DFT results

crystal, symmetry, system, functional, remark, result
amorphous In-Ga-Zn-O (In:Ga:Zn = 10:1:1), -, "In atom (bonded to 5 O at 2.06 to 2.41 Å), quenched structure 2, no defects", HSE06 on r2SCAN geometries, "such values missed their lab check, which had only other elements; a learned potential made the glass", ¹¹⁵In quadrupolar coupling constant C_Q 180 MHz
ferroelectric Pca21-phase ZrO2 with uncompensated V_O (3.12% of O sites), -, "Zr32O62 cell at zero stress, coherent polarization reversal in which polar layers become spacers and vice versa", r2SCAN+rVV10, not checked against measurements; an electronic state is unsure, half of the polarisation reversal 2P_s along the c-axis 54.9 μC cm⁻²
pristine Ru(0001), -, "ordered monolayer of the phosphonic acid C12H11O3P (R-PO(OH)2 → RPO3H* + ½ H2, R = biphenyl-4-yl), 4.54 molecules/nm², 2 per cell", rev-vdW-DF2, this kind of calculation missed its lab check; such changes were mostly too negative, ΔΦ -2.80 eV
NiSi, #62, Pd_Si, PBEsol on r2SCAN geometries, not checked against measurements; may not be converged with the cell's size, "E_sol(Pd), μ_Pd = E_bulk(Pd), μ_Si = E_bulk(Si) 1.41 eV"